DFT results

Formula & Space group & Theory & Remark & Total magnetic moment per atom [μB per atom] \\
\hline
LaNiMn2N3 & I4/mmm & r²SCAN & - & 0.01 \\
MnDySi & Cmcm, orthorhombic & r²SCAN & 4f moments left out & 0.00 \\
NiGe$_3$ & Cmce, orthorhombic & r²SCAN & - & 0.00 \\
CaNb6Ga & I4/mmm & r²SCAN & - & 0.00 \\
InCuGe$_2$P$_4$ & P-3m1, trigonal & r²SCAN+rVV10 & - & 0.00 \\
SnSiSe$_3$ & P2$_1$/m, monoclinic & rev-vdW-DF2 & - & 0.00 \\
AlLaSi$_2$ & P-6m2, hexagonal & r²SCAN & - & 0.00 \\
RuNiSbO$_6$ & Cmmm, orthorhombic & r²SCAN+U & - & 0.00 \\